Computed values

GW (G0W0 from PBE) gives Al3PAs2 [I-4m2] a calculated E_gap of 2.09 eV.
GGA-PBEsol gives ordered Cd0.5Zn0.5O [Cm] a calculated E_gap of 0.00 eV.
GGA-PBEsol predicts that MoSn2 intermetallic [P6222] has a calculated E_gap of 0.19 eV.
GGA-PBE predicts that the molybdenum niobium nitride MoNbN2 [P-6m2] (under +1.12% shear between [0001] and [11-20]) has a calculated E_gap of 0.00 eV.
LDA gives Ga2AsCl [Pmn21] a calculated E_gap of 0.00 eV.
LDA (VWN) gives the strontium magnesium hydride SrMgH4 [Cmc21] (at 4 GPa) a calculated E_gap of 2.17 eV.
GGA-PBEsol predicts that the potassium aluminum hafnium oxide KAlHf2O6 [P4/mmm] (constrained to the KScHf2O6 lattice) (remark: doubtful: the gap is so narrow that the bands may be crossed or inverted) has a calculated E_gap of 0.10 eV.
HSE06@PBE gives 2H-tungsten(IV) sulfide [P63/mmc] a calculated E_gap of 1.46 eV. Measurements on it find a band gap of 1.4 eV (bulk, indirect).
GGA-PBEsol gives ordered In0.75Al0.25 [P4/mmm] a calculated E_gap of 0.00 eV.
HSE06@PBE predicts that β-trisilicon tetranitride (+1.6% uniaxial strain parallel to [0001]) has a calculated E_gap of 5.36 eV. Experiment gives unstrained Si3N4 (amorphous) a band gap of 5.0 eV (approximate value).
GLLB-SC predicts that t-hafnium(IV) oxide (-1% uniaxial strain parallel to [001]) has a calculated E_gap of 7.75 eV. When unstrained HfO2 (phase not stated) is measured, the band gap is 6.0 eV.
HSE06@PBE predicts that Zr3HfO8 [Amm2] has a calculated E_gap of 6.15 eV.
GGA-PBE predicts that zinc monoselenide [P4/nmm] (under biaxial strain of -1.5% in the (001) plane) has a calculated E_gap of 1.64 eV. In the lab, unstrained ZnSe (F-43m) shows a band gap of 2.8 eV (bulk).
GGA-PBEsol gives 413 MAX phase Ti4AlN3 (+1.6% biaxial strain parallel to (0001), zero out-of-plane strain) a calculated E_gap of 0.00 eV. In experiments on unstrained Ti4AlN3 (P63/mmc), the band gap is 0 eV (a metal, no gap).
r²SCAN gives the zirconium niobium nitride ZrNb2N3 [P-3m1] (at 8 GPa) a calculated E_gap of 0.00 eV.
GGA-PBEsol gives Y2FeCo3B4 [C222] (+1.2% uniaxial strain along [001]) a calculated E_gap of 0.00 eV.
HSE06@PBE gives K2NaAsCl6 [Fm-3m] a calculated E_gap of 4.03 eV.
GGA-PBEsol predicts that Sn2Ge2Se3Te [P4/mmm] (at 1 GPa) has a calculated E_gap of 0.00 eV.
HSE06@PBE predicts that a sheet of GaTe (-2.4% biaxial strain in its plane) has a calculated E_gap of 2.10 eV.
GGA-PBEsol gives the molybdenum iridium germanide MoIrGe [P4/nmm] a calculated E_gap of 0.00 eV.
GGA-PBE gives BaPI [Cc] (under biaxial strain of +1.6% in the (010) plane) a calculated E_gap of 0.26 eV.
HSEsol predicts that MgSn2TeO6 [Fm-3m] has a calculated E_gap of 3.18 eV.
HSE06 predicts that LaOH [Fddd] (at 9 GPa) has a calculated E_gap of 3.08 eV.
GW (G0W0 from PBE) predicts that lutetium(III) fluoride [P-3m1] (remark: doubtful) has a calculated E_gap of 7.30 eV.
PBE0 gives GeSi3O8 [P321] a calculated E_gap of 7.47 eV.
GGA-PBE gives PdRuOs4 [Cmme] (on the lattice of PdRuFe4) a calculated E_gap of 0.00 eV.
HSE06@PBE gives the sodium tantalum niobium oxide Na2TaNbO6 [P4/mmm] (-3% biaxial strain parallel to (001), zero out-of-plane strain) a calculated E_gap of 3.68 eV.
GGA-PBEsol gives the indium aluminum antimonide In2AlSb3 [P3m1] (remark: doubtful: the gap is so narrow that the bands may be crossed or inverted) a calculated E_gap of 0.12 eV.
HSE06@PBE gives K2SnBr6 [P21/c] (-1.5% biaxial strain in the (001) plane) a calculated E_gap of 2.84 eV.
r²SCAN predicts that zirconium(I) chloride [R-3m] has a calculated E_gap of 0.00 eV.
GGA-PBE gives CaZrCo10 intermetallic [P6/mmm] a calculated E_gap of 0.00 eV.
GGA-PBEsol gives AuGa3 intermetallic [Pm-3n] a calculated E_gap of 0.00 eV.